With r2SCAN, we obtain for Hf4InC2Sb (P-6m2) (remark: doubtful: the average over energy may be far from the value at the Fermi level itself, and can even change the other way) a near-Fermi-level density of states (DOS, window half-width ≈ 0.2 eV) of 0.323 states/eV per atom.
Calculations on MgTaCu4 (F-43m) (+1.5% biaxial strain in the (001) plane) with rSCAN yield a near-Fermi-level density of states (DOS, window half-width ≈ 0.2 eV) of 0.646 states/eV per atom.